First-principles data

FeSrBa2O6 (Fm-3m) by LDA+U -> density of states within about 0.2 eV of the Fermi energy 0.535 states/eV per atom, spin polarization near the Fermi level -70.73 %, max. atomic spin moment ms 2.802 μB
Pd12Nb3Ti (P-3m1) by HSE06 hybrid DFT -> density of states within about 0.4 eV of the Fermi energy 0.598 states/eV per atom
InAl7N2P6 (Pmm2) by DFT (PBEsol) -> E_form -0.50 eV per atom
TaCu (P21/m), on the lattice of TaRh by r2SCAN meta-GGA -> bulk modulus B0 142 GPa
IrLiRbCl6 (P312) by MACE-MPA-0 (machine-learned potential) -> single-crystal elastic constant C44 6.98 GPa, isotropic Poisson ratio (VRH) 0.305, longitudinal sound velocity vl (polycrystalline) 2.579 km/s, shear sound speed (polycrystalline) 1.365 km/s, Debye temperature from elastic wave velocities 145.6 K
GaIn3Ag4Ba2 (P-4m2), -0.5% uniaxial deformation along [110] by r2SCAN meta-GGA -> ⟨ε⊥⟩ 0.212 %
Ni2Cr (Pnma) by DFT (PBEsol) -> bulk modulus B0 258 GPa
Ti2Fe2Ir2SnAl (P-4m2), -3% uniaxial strain along [110], other dimensions held by HSE06 hybrid DFT -> density of states within about 0.2 eV of the Fermi energy 0.111 states/eV per atom, spin polarization near the Fermi level 94.17 %, max. atomic spin moment ms 1.031 μB, elastic strain energy 15.48 meV/atom, uniaxial stress (tension positive) -12.31 GPa
SnTi2Ca2O8 (C2/m), ε = +3% along [001], all other strain components zero by DFT (PBEsol) (remark: doubtful: two programs disagree under PBEsol) -> elastic strain energy 8.753 meV/atom
Cu3Fe2Ge (P63/mmc) by rev-vdW-DF2 -> net magnetization 0.82 μB per atom
MnB2SiO6 (R-3) by r2SCAN meta-GGA (remark: doubtful) -> harmonic average of the effective mass of holes over crystal directions 5.182 m_0
ZnLaSi2 (P21/m), +1.5% uniaxial deformation along [100] by HSE06 hybrid DFT -> density of states within about 0.2 eV of the Fermi energy 0.266 states/eV per atom
Co5WNb2 (Imm2) by r2SCAN meta-GGA -> density of states within about 0.2 eV of the Fermi energy 1.089 states/eV per atom
ZnIr3Mn2 (P4/mmm) by MACE-MPA-0 (machine-learned potential) (remark: not the ground state) -> bulk modulus B0 192 GPa
FePtSb6 (C2/m) by PET-OMat-S (machine-learned potential) -> E_form -0.22 eV per atom
LiNbO2 (P63/mmc) by DFT (PBEsol) (remark: doubtful) -> average electron effective mass 1.69 m_0